Computed values

## AgAuS2 in C2/m, (010) surface, 5.4 Å film
DFT-HSE06 results
E_vac − E_F: 5.52 eV

## NbV2Ga2 in No. 12, (001) surface plane, 9.7 Å film
DFT-r2SCAN results
density of states within about 0.2 eV of the Fermi energy: 0.658 states/eV per atom
spin polarization near the Fermi level: 31.88 %
largest local magnetic moment (spin contribution): 2.393 μB